Calculated properties

| formula | space group | method | net spin moment [μ_B/atom] |
|---|---|---|---|
| Cs2AuCl | Fm-3m | r2SCAN | 0.00 |